Computed values

Task: estimate the ωB97M-V/C-PCM//B3LYP-D4 result for the aqueous cleavage of the Ga-O bond of GaCl2(H2O)-OGa(OH)2(H2O) (a cluster model of Ga2O3) by OH⁻ (3 further explicit waters, etchant at 1 mol/L, hydrolysis) (remark: this method missed its lab check; includes the metal's uptake of water; the metal may hold too few waters; forms with a further bridge, which can be much lower, were left out).
Answer: ΔG of the reactant complex vs. separated reactants (25 °C) -88.3 kJ/mol, Gibbs free energy of activation for Ga–O bond cleavage at 25 °C relative to the separated reactants -64.4 kJ/mol and free energy of the product complex with respect to the isolated reactants at 25 °C -76.0 kJ/mol

Task: estimate the rev-vdW-DF2 result for CH$_{3}$CH(CH$_{3}$)OH* dissociation to CH$_{3}$CH(CH$_{2}$)OH* + H* on PF$_{3}$/Mo(110) with 3.6 PF$_{3}$ species/nm² (lateral cell area: 1.12 nm²) (remark: this method missed its lab check on clean surfaces' barriers).
Answer: transition-state energy relative to the adsorbed reactant 0.61 eV and E$_{TS}$(covered) − E$_{TS}$(clean), both relative to the gas phase -0.43 eV

Task: estimate the HISS result for an O vacancy with added H near the interface of amorphous Al$_{2}$O$_{3}$ on ZnO(11$\bar{2}$0) (a-Al$_{2}$O$_{3}$ side of interface 1, d = 0.5 Å) (remark: one site in one model; a lower structure may be missing; the passivant doesn't stay bonded at the defect; its depth differs with its charge; not checked against measurements).
Answer: ΔE$_{rxn}$ for passivation at E$_{F}$ = (E$_{C}$ + E$_{V}$)/2 of ZnO (molecular H$_{2}$ reservoir, negative = exothermic) -1.24 eV

Task: estimate the ωB97X-D3(BJ) result for the ligand-exchange pathway from Sc(CH$_{3}$)Br$_{2}$ + Al(CH$_{3}$)$_{3}$ to Sc(CH$_{3}$)$_{2}$Br + Al(CH$_{3}$)$_{2}$Br in the gas phase.
Answer: bond length r(Sc–Br) (reactant 1, reacting bond) 2.44 Å, Mayer bond order of the reacting Sc-Br bond in the first reactant 1.04, q$_{Hirshfeld}$(Sc) in the first reactant 0.67 e, length of the reacting Al–C bond in the second reactant 1.96 Å, Mayer bond index for the Al-C bond that reacts in the second reactant 1.05 and Al Hirshfeld charge (reactant 2) 0.59 e

Task: estimate the PBE0-D3(BJ)/SMD//B3LYP-D4 result for Si-O bond breaking by HF in the water-solvated Si(CH$_{3}$)(OH)$_{2}$-OSiH$_{3}$ cluster model of a low-permittivity organosilicate (A-type (associative) path, +1 explicit H2O, 1 M etchant) (remark: this method missed its lab check).
Answer: ΔG of the reactant complex vs. separated reactants (25 °C) 16.4 kJ/mol, Gibbs activation energy ΔG‡ of TS1 measured from the separate reactants (2 H transfers with formation of the Si-F bond, 25 °C) 88.9 kJ/mol, Gibbs free energy change for forming the intermediate adduct from the separated reactants at 25 °C 62.3 kJ/mol, Gibbs free energy ΔG at 25 °C of the second transition state, involving cleavage of the Si–O bond and 2 hydrogen transfers, referenced to infinitely separated reactants 79.6 kJ/mol and free energy of the product complex with respect to the isolated reactants at 25 °C 4.1 kJ/mol

Q: What does RPBE//r2SCAN+rVV10 give for the reaction O-H* + O-Ti(OEt)3* → (O)2Ti(OEt)2* + EtOH (later ligand exchange; following O-H* + Ti(OEt)4 → O-Ti(OEt)3* + EtOH; the grafted Ti is bonded to one O of the surface) on SiO$_{2}$ (amorphous, OH coverage 4.1 nm⁻²) (lateral cell size 1.45 nm²) (remark: not checked against measurements; may be largely strain; one patch of a glass that a learned potential made)?
A: The reaction energy to the separated products is 0.50 eV, the ΔE to the adsorbed products (before desorption) is 0.57 eV and the energy of desorption of the volatile reaction product is -0.08 eV.

Task: estimate the r2SCAN+rVV10 result for an adsorbed Na monomer on ML 1T-HfS$_{2}$ (remark: this method missed its lab check on metal adatoms; may depend on the cell and k-mesh).
Answer: ΔE$_{ads}$ from the free atom (negative = exothermic) -2.428 eV

Task: estimate the TASK on r2SCAN geometries result for CdTe:Al (F-43m, N_Al = 2.3×10²⁰ cm⁻³, 1.56% of Cd sites) (periodically repeated neutral impurity, at the pure host's r2SCAN+rVV10 lattice constants, SOC not included) (remark: not checked against measurements).
Answer: free electrons per dopant 1

Task: estimate the r²SCAN result for an O atom (bonded to 2 Ga and 1 Zn; 2.74 Å from the defect) at interstitial H (charge +1; as a hydroxyl; nearest metals Ga at 2.4 Å, Ga at 2.4 Å, Ga at 2.4 Å, Ga at 2.5 Å and Ga at 2.9 Å) in amorphous Ga-Zn oxide (Ga:Zn = 5:1) (remark: not checked against measurements; a learned potential made the glass; without the cell's charged background, about 0.2 eV higher per unit of positive charge; with the core hole its sign may differ).
Answer: O 1s binding energy shift without final-state effects, relative to the O average in the defect-free film 0.08 eV and O 1s BE shift (initial state only, same atom, defective minus pristine) 0.11 eV

Task: estimate the r²SCAN result for nickel monosilicide [Pnma] (structure type MnP, lattice parameters b < a < c, loaded normal to (001) under uniaxial strain conditions, zero lateral strain).
Answer: small-strain longitudinal modulus 257 GPa

Task: estimate the HSE result for H_i near the o-Hf$_{0.5}$Zr$_{0.5}$O$_{2}$(100)/a-Al$_{2}$O$_{3}$ interface (on the a-Al$_{2}$O$_{3}$ side, 0.1 Å from interface 1, bonds: 1 O at charge +1, 2 Al at charge -1) (remark: one site in one model; its depth differs with its charge; this method missed its lab check; includes rebonding).
Answer: ΔQ between the relaxed geometries of charge states +1 and -1 7.9 amu^½ Å

Task: estimate the r2SCAN+rVV10 result for CF2 adsorbed on chlorinated α-Al2O3(0001), with 5.1 terminal Cl and 5.1 bridging OH per nm² (coverage 0.73 per nm², intact) (remark: at best metastable, as a reacted form is lower in r2SCAN+rVV10; a bond of the surface opens).
Answer: net QTAIM charge of the adsorbate -0.24 e and vacuum energy level shift on adsorption 0.15 eV

Task: estimate the HSE06 ΔSCF on r2SCAN+rVV10 geometries result for a C atom (bonded to 3 H and C; C-C 1.48 Å) of intact adsorbed acetylacetone (enol) on fluorinated anatase TiO2(101), with 5.2 terminal F and 5.2 bridging F per nm² (coverage 0.86 per nm²) (remark: its lab check passed, but had no case like this; a bond of the surface opens).
Answer: C 1s binding energy (referenced to the vacuum level of the adsorbate-free surface, calibrated to one measured line) 292.25 eV

Q: What does r2SCAN+rVV10 give for Si-doped m-Hf$_{0.75}$Zr$_{0.25}$O$_{2}$ (P21/c), 6.25 cat% Si (zero stress, one Hf$_{23}$Zr$_{7}$Si$_{2}$O$_{64}$ special quasirandom structure (SQS))?
A: The mean Bader charge on Si atoms is 3.29 e, the mean Bader charge on Hf atoms is 2.72 e, the mean Bader charge on Zr atoms is 2.69 e and the mean Bader charge on O atoms is -1.38 e.

Task: estimate the ωB97X-D3(BJ) result for the protolytic elimination of HCl from MoCl$_{2}$F$_{2}$ + HF to form MoClF$_{3}$ in the gas phase.
Answer: Mo-F bond length in the first product (bond formed by the reaction) 1.84 Å, Mayer bond order (MBO) of the newly formed Mo–F bond in the first product 0.89, partial atomic charge (Hirshfeld) on Mo in product 1 0.91 e, length of the newly formed H–Cl bond in the second product 1.28 Å and Mayer bond order of the new H-Cl bond in the second product 0.99

Q: What does harmonic transition-state theory on r2SCAN+rVV10//rev-vdW-DF2 give for the reaction SiBr3Cl* → SiBr3* + Cl* on Si-terminated hexagonal MoSi2(10-11) (remark: the same calculation in rev-vdW-DF2 missed its lab check on barriers; the surface itself rearranges)?
A: The log10 of the forward rate coefficient in s⁻¹ at 200 °C is 2.5, the log10 of the forward rate coefficient in s⁻¹ at 300 °C is 4.3, the log10 of the forward rate coefficient in s⁻¹ at 400 °C is 5.6, the 300 °C reverse rate constant per site at unit coverages, log10(k/s⁻¹) is -4.9 and the log10 of the reaction probability per gas-surface collision at 300 °C is -8.4.

Task: estimate the r²SCAN result for an O atom (bonded to 2 In, 1 Ga and 1 Zn; 2.59 Å from the defect) at an O vacancy holding two H (charge 0; as two H on metals; the missing O was bonded to 2 In, 1 Ga and 1 Zn; nearest metals Zn at 2.1 Å, Ga at 2.1 Å, In at 2.2 Å, In at 2.3 Å and In at 3.4 Å) in In-Ga-Zn oxide (amorphous, 5:1:3 metal atomic ratio) (remark: such values missed their lab check; a learned potential made the glass).
Answer: ¹⁷O quadrupolar coupling constant C_Q 2.32 MHz and EFG tensor asymmetry 0.16

Q: What does r²SCAN give for Ia-3 In$_{2}$O$_{3}$ with 9.5×10²⁰ B atoms/cm³ occupying 3.12% of the In positions (neutral dopants periodically arranged on sites of symmetry 1 with 6-fold oxygen coordination, undoped lattice constants from r2SCAN, SOC omitted) (remark: not checked against measurements; another form is close in energy, and other methods may prefer it)?
A: The change in VBM energy due to doping, with the host atom cores as reference is 0.017 eV, the retained spectral weight at the valence band maximum (VBM) is 78 %, the VBM weight on B is 0.0 %, the conduction-band shift ΔE$_{c}$ relative to the undoped crystal, aligned at the host cores is 0.033 eV, the Bloch character retained by the conduction band edge is 94 % and the projection of the CBM state onto B is 0.3 %.

Task: estimate the HSE result for La on Hf's site next to La on Hf's site in HfO2 [Pca21] (charge -1, spin 1/2, about C1 symmetry, nucleus: Hf with 7 O at 2.03 to 2.23 Å, 2.23 Å from the atom with the most spin) (remark: this charge is never the stable one; the defect's images may have set the spin's place; the electron may be partly the host's own).
Answer: spin-up minus spin-down electron count in the atom's Voronoi cell -0.004 electrons and integrated d spin density inside the atomic PAW sphere -0.004 electrons

Q: What does GGA-PBEsol give for 3.12 cat.% Ca-doped tetragonal HfO$_{2}$ (P42/nmc) with 1.56% compensating plus 3.12% uncompensated vacancies on the O sites (zero stress, one Hf$_{31}$CaO$_{61}$ special quasirandom structure (SQS)) (remark: not checked against measurements; the tetragonal cell is distorted, and is tetragonal only on average)?
A: The average high-frequency dielectric constant ε$_{∞}$ is 5.49.

Q: What does rev-vdW-DF2 give for the reaction Sc(Me-amd)Cp2* → Sc(CH3NC(CH3)NCH2)Cp2* + H* on Al/Sc-terminated Al3Sc(111) precovered with 10.3 Sc per nm² (2.03 nm² cell, Me-amd: N,N'-dimethylacetamidinate) (remark: further bonds break past the saddle)?
A: The transition-state C–H bond length for the bond being broken is 1.52 Å, the imaginary frequency of the transition state (magnitude, rigid slab) is 804 1/cm and the ΔZPE‡ (forward) is -0.10 eV.

Q: What does r2SCAN with semicore states give for an O atom (bonded to 4 In at 2.13 to 2.29 Å) (the higher in coupling of 2 such) in amorphous In2O3 (defect-free, quenched sample 7) (remark: such values missed their lab check; a learned potential made the glass; the sign means little, as η is near 1)?
A: The ¹⁷O quadrupolar coupling constant C_Q is 2.00 MHz.

Q: What does HISS + transition-state theory with r2SCAN prefactors give for oxygen vacancy in amorphous In–Ga–Zn–O (In:Ga:Zn = 1:1:4) (156-atom model no. 5) (remark: a learned potential made the glass; not checked against measurements; corrected for the glass's own relaxation)?
A: The common logarithm of the pre-exponential diffusion constant D₀ in cm² s⁻¹, charge state +2, 100 to 400 °C is -1.1.

Q: What does PBE0-D3(BJ)//ωB97X-D3(BJ) give for the ligand-exchange pathway from Ga(CH$_{3}$)$_{3}$ + SiCl(CH$_{3}$)$_{3}$ to Ga(CH$_{3}$)$_{2}$Cl + Si(CH$_{3}$)$_{4}$ in the gas phase (remark: not checked against measurements)?
A: The ΔH$_{r}$(T = 298 K) is -39.0 kJ/mol.

Q: What does G0W0@ωB97X-D3(BJ)//ωB97X-D3(BJ) give for gaseous CH2FCH=CH2 (name: 3-fluoropropene)?
A: The vertical ionization energy from occupied level 7 (counted from the HOMO, degenerate levels as one) is 17.4 eV and the vertical ionization energy from occupied level 8 (counted from the HOMO, degenerate levels as one) is 19.2 eV.

Task: estimate the GGA-PBEsol result for the band of the rock of CH3 bonded to C (mixed with the rock of CH2 bonded to two C; twist of CH2 bonded to two C; one mode per cell) at the reacting site after the step Si-H* + Ru(EtCp)(dmpd) → Si-Ru(EtCp)* + Hdmpd (dmpd = 2,4-dimethylpentadienyl) on H-terminated Si(100)-(2×1) (one H per dimer atom) (A$_{cell}$ = 1.2 nm²) (remark: not checked against measurements; the product may have lower forms; rough, from few k-points).
Answer: per-cell infrared absorption intensity summed over x and y in the surface plane 5.0 km/mol

Task: estimate the B3LYP-D4/C-PCM result for the aqueous cleavage of the Si-C bond of Si(OH)2-CH2 in the ring Si(OH)2CH2(SiH2CH2) (a cluster model of SiC or SiCO) by HF2⁻ (3 added explicit waters, c(etchant) = 1 mol/L, along the associative path) (remark: this method missed its lab check).
Answer: Gibbs energy change at 25 °C on going from the structure at the foot of the ωB97M-V barrier to the one at its top 97.8 kJ/mol

Q: What does CCSD(T)//ωB97X-D3(BJ) give for the gas-phase dissociative electron attachment e⁻ + IrH(chd) → Ir(chd) + H⁻ (chd: 1,3-cyclohexadiene) (remark: not checked against measurements; some of this molecule's thresholds have a large triples correction)?
A: The 0 K thermochemical threshold energy is 3.03 eV.

Q: What does a mean-field microkinetic model on optB88-vdW//rev-vdW-DF2 (worse than guessing on published processes) give for thermal ALD of NiAl on Al-terminated NiAl(100) from Ni(CH2CHCH2)Cp, then AlH3(N(CH3)3) (doses: 10 Pa for 2 s then 100 Pa for 10 s, with 5 s purges) (remark: this model missed its lab check; growth from the precursor alone may be false; the precursor already loosens a ligand as it lands; the model has no sink for the precursor's carbon, so any that stays limits growth; saturation is unsure, as dense layers rebuild the surface; the cycles deposit an excess of the co-reactant's metal, off the film's composition, with solid Al4C3 favoured; the co-reactant alone keeps depositing its own metal)?
A: The net Al GPC at 100 °C is 1200 atoms/nm² and the net Ni GPC at 100 °C is 2.1 atoms/nm².

Task: estimate the transition-state theory on PBEsol with r2SCAN+rVV10's prefactor result for a single W adatom on Ta(110) with Mg in a quarter of its top layer (remark: not checked against measurements; the adatom is metastable, as it's lower once it enters or rearranges the surface; the added element's arrangement is assumed; the prefactor is assumed, and may be tenfold off).
Answer: rate per path of the adatom exchange mechanism with a surface-layer atom at 25 °C 0.0029 s⁻¹, rate per path of the adatom exchange mechanism with a surface-layer atom at 100 °C 3.1 s⁻¹, rate per path of the adatom exchange mechanism with a surface-layer atom at 250 °C 9000 s⁻¹ and rate per path of the adatom exchange mechanism with a surface-layer atom at 400 °C 740000 s⁻¹

Q: What does r2SCAN+rVV10 give for cleavage on the (001) plane of SnO [P4/nmm] (litharge structure, cut between atomic planes 2.48 Å apart, with Sn outermost on both sides)?
A: The rigid-body separation energy E$_{sep}$ at a crack opening of 0.15 Å is 0.008 J/m^2, the rigid-body separation energy E$_{sep}$ at a crack opening of 0.3 Å is 0.028 J/m^2, the rigid-body separation energy E$_{sep}$ at a crack opening of 0.45 Å is 0.055 J/m^2, the rigid-body separation energy E$_{sep}$ at a crack opening of 0.6 Å is 0.085 J/m^2, the rigid-body separation energy E$_{sep}$ at a crack opening of 0.8 Å is 0.127 J/m^2 and the rigid-body separation energy E$_{sep}$ at a crack opening of 1.05 Å is 0.178 J/m^2.

Task: estimate the HSE result for a Nb-on-Mg substitution in ordered Mg$_{0.5}$Zn$_{0.5}$Se [P$\bar{4}$m2] (atomically ordered alloy).
Answer: d$_{min}$(Nb–Se), q = +3 2.41 Å, displacement of Nb from the lattice site in charge state +3 0.01 Å, d$_{min}$(Nb–Se), q = +2 2.46 Å and displacement of Nb from the lattice site in charge state +2 0.01 Å